crystal & symmetry & case & method & electronic DOS in a window of about ±0.2 eV centered on the Fermi energy [states/eV per atom] \\
\hline
tetragonal zirconium niobium phosphide ZrNbP & No. 139 & - & DFT-r2SCAN & 0.495 \\
orthorhombic titanium hafnium niobium carbide TiHf2NbC4 & No. 25 & on the lattice of TiTa2NbC4 & r²SCAN+SOC & 0.208 \\